DFT results

- the reaction Al(CH3)3Cl* → Al(CH3)2Cl* + CH3* on W(110): rev-vdW-DF2 Al-C distance in the transition state (breaking bond) 2.90 Å, magnitude of the transition state's imaginary frequency (rigid slab) 129 cm-1, net Bader charge on the adsorbate in the transition state -0.83 e
- Al(CH₃)₂* fragmentation step giving Al(CH₃)* + CH₃* on an Co(0001) slab: rev-vdW-DF2 Al-C distance in the transition state (breaking bond) 2.22 Å, magnitude of the transition state's imaginary frequency (rigid slab) 67 cm-1, net Bader charge on the adsorbate in the transition state 0.71 e, zero-point correction to the forward barrier 0.00 eV
- Al(C₂H₅)₃* → Al(C₂H₅)₂* + C₂H₅* step on a mixed Al/Sc-terminated Al₃Sc(111) slab carrying 6.9 co-adsorbed Br per nm², periodic surface cell of 1.16 square nanometres: rev-vdW-DF2 Al-C distance in the transition state (breaking bond) 2.65 Å, magnitude of the transition state's imaginary frequency (rigid slab) 80 cm-1, net Bader charge on the adsorbate in the transition state 0.77 e, zero-point correction to the forward barrier -0.03 eV
- the reaction Al(C2H5)(dmap)* → Al(dmap)* + C2H5* on Al/Cu-terminated θ-CuAl2(101), dmap: 1-dimethylamino-2-propoxide: rev-vdW-DF2 Al-C distance in the transition state (breaking bond) 2.39 Å, magnitude of the transition state's imaginary frequency (rigid slab) 88 cm-1, net Bader charge on the adsorbate in the transition state -0.37 e, zero-point correction to the forward barrier -0.03 eV
- elementary step Al(C₂H₅)₂* + * → Al(C₂H₅)* + C₂H₅* on Al-terminated Ni₂Al₃(101̄1): rev-vdW-DF2 (remark: the saddle has no imaginary mode on a rigid slab) Al-C distance in the transition state (breaking bond) 2.49 Å, net Bader charge on the adsorbate in the transition state -0.53 e, zero-point correction to the forward barrier -0.01 eV
- reaction Al(CH3CH(CH2)CH3)3Cl* + NiCl* → Al(CH3CH(CH2)CH3)2Cl* + Ni(CH3CH(CH2)CH3)Cl* on Al-terminated NiAl(100): rev-vdW-DF2 Al-C distance in the transition state (breaking bond) 2.40 Å, C-Ni distance in the transition state (forming bond) 2.18 Å, magnitude of the transition state's imaginary frequency (rigid slab) 203 cm-1, net Bader charge on the adsorbate in the transition state -2.42 e, zero-point correction to the forward barrier 0.01 eV
- Al(CH₃CH(CH₂)CH₃)3Br* + TaBr₄* → Al(CH₃CH(CH₂)CH₃)2Br* + Ta(CH₃CH(CH₂)CH₃)Br₄* on the Al-terminated Al₃Ta(110) surface: rev-vdW-DF2 (remark: a much lower path may exist) Al-C distance in the transition state (breaking bond) 3.26 Å, C-Ta distance in the transition state (forming bond) 3.09 Å, magnitude of the transition state's imaginary frequency (rigid slab) 45 cm-1, net Bader charge on the adsorbate in the transition state -2.43 e, zero-point correction to the forward barrier 0.05 eV
- reaction Al(C2H5)2(acac)* → Al(C2H5)(acac)* + C2H5* on Al/Cu-terminated η2-CuAl(001) (axes b < c < a), acac: acetylacetonate: rev-vdW-DF2 (remark: the saddle has no imaginary mode on a rigid slab) Al-C distance in the transition state (breaking bond) 2.14 Å, net Bader charge on the adsorbate in the transition state -1.52 e, zero-point correction to the forward barrier 0.00 eV